First-principles data

Task: estimate the rev-vdW-DF2 result for cyclo-CH(Si)CHCHCHCH adsorbed on the Co/Si-terminated CoSi(100) surface.
Answer: shortest interfacial Si–Co bond, adsorbate Si to surface Co 2.31 Å, d_min(Si_ads-Si_surf) 2.46 Å, shortest interfacial C–Co bond, adsorbate C to surface Co 2.02 Å, shortest interfacial C–Si bond, adsorbate C to surface Si 1.97 Å, intramolecular Si–C bond length of the adsorbed species 1.95 Å and maximum C–C bond distance in the adsorbate 1.55 Å

Task: estimate the rev-vdW-DF2 result for SiF2 adsorbed on Si-terminated CoSi2(111).
Answer: shortest interfacial Si–Co bond, adsorbate Si to surface Co 2.19 Å, d_min(Si_ads-Si_surf) 2.39 Å and intramolecular F–Si bond length of the adsorbed species 1.61 Å